Simulation summary

Compound & Space group & Case & Method & Remark & E$_{form}$ [eV] \\
\hline
Mo$_{6}$Ta$_{5}$W & #71 & neutral vacant molybdenum site (next to 7 Ta and 1 W), 24-atom supercell, elemental reference states & r2SCAN & - & 3.76 \\
La$_{2}$Pt$_{3}$ScSi$_{4}$ & #115 & neutral scandium-on-platinum antisite defect (4-fold site), 30-atom supercell, elemental reference states & optB88-vdW & doubtful: it includes the strain energy of another functional's geometry & 1.77 \\
La3ScO & Pm-3m & neutral La vacancy, 35-atom cell, from the pure elements & r2SCAN & - & 2.28 \\
Pd$_{6}$Sn$_{2}$Te & #189 & neutral vacant tin site, 27-atom supercell, elemental reference states & HSE06 & doubtful: it includes the strain energy of another functional's geometry & 2.21 \\
FrGaP & #71 & neutral gallium-on-phosphorus antisite defect, 30-atom supercell, elemental reference states & PET-MAD-S 1.6 (machine-learned potential) & - & 1.78 \\
orthorhombic TaNbMoP$_{3}$ & Amm2, no. 38 & neutral molybdenum antisite on the tantalum site, 30 atoms per supercell, pure elements as reference & r2SCAN & - & 0.75 \\
Nb6PdGa & Pm-3 & neutral C interstitial, 32-atom cell, from the pure elements & r2SCAN & - & 0.83 \\
SnSi5C2Ge4 & P3m1 & neutral C vacancy (4-fold site), 36-atom cell, from the pure elements & PET-OMAD-S (machine-learned potential) & - & 0.28 \\
Y6PdIn2 & P-62m & neutral In vacancy, 27-atom cell, from the pure elements & PET-OMat-S (machine-learned potential) & - & 2.28 \\
Rb2TaSCl5 & I4mm & neutral Rb vacancy, 36-atom cell, from the pure elements & SevenNet-0 (machine-learned potential) & - & 3.24 \\
Sb2S2Se & C2/m & neutral S vacancy (2-fold site), 30-atom cell, from the pure elements & HSE06+D3(BJ) & doubtful: it includes the strain energy of another functional's geometry & 2.00 \\
Cr$_{2}$Pd$_{9}$Sb & #123 & neutral vacant palladium site (site 2 of 4), 24-atom supercell, elemental reference states & HSE06 & doubtful: it includes the strain energy of another functional's geometry & 1.46 \\
AgSn$_{5}$ & #69 & neutral vacant tin site (13-fold site), 24-atom cell, Ag-rich growth conditions & LDA & doubtful: it includes the strain energy of another functional's geometry & 0.87 \\
Cu$_{2}$SbTi & #123 & neutral vacant titanium site, 32-atom supercell, elemental reference states & r2SCAN+D3(BJ)-ATM & - & 1.53 \\
Ag$_{4}$Ge$_{2}$Sc$_{3}$ & #157 & neutral vacant germanium site, 27-atom supercell, elemental reference states & OFR2 & doubtful: it includes the strain energy of another functional's geometry & 2.49 \\
Cd4ZnSeTe4 & Cm & neutral Te vacancy (site 4 of 4), 30-atom cell, from the pure elements & HSE06 & doubtful: it includes the strain energy of another functional's geometry & 2.56 \\
H$_{2}$HfSe & #160 & neutral vacant hydrogen site (site 1 of 2), 32-atom supercell, elemental reference states & PET-OMat-S (machine-learned potential) & - & 0.57 \\
As$_{2}$Ga$_{3}$P & #6 & neutral vacant arsenic site (site 1 of 4), 24-atom supercell, elemental reference states & vdW-DF-cx & doubtful: it includes the strain energy of another functional's geometry & 2.76 \\
Co$_{2}$NiTa & #123 & neutral vacant tantalum site, 32-atom supercell, elemental reference states & r2SCAN & - & 3.47 \\
As$_{3}$Ga$_{5}$N$_{2}$ & #5 & neutral vacant nitrogen site, 30-atom supercell, elemental reference states & LDA & doubtful: it includes the strain energy of another functional's geometry & 2.79 \\
TiCrC & R3m & neutral C vacancy, 36-atom cell, from the pure elements & r2SCAN+rVV10 & - & 2.02 \\
InGa4AlSb6 & Cm & neutral Sb vacancy (site 4 of 4), 36-atom cell, from the pure elements & r2SCAN+SOC & doubtful: it includes the strain energy of another functional's geometry & 2.91 \\
Ru5Si3 & P63/mcm & neutral Si vacancy, 32-atom cell, Si-rich & PBEsol & - & 3.06 \\
V6PdAl & Pm-3 & neutral Pd vacancy, 32-atom cell, from the pure elements & PBEsol & - & 3.83 \\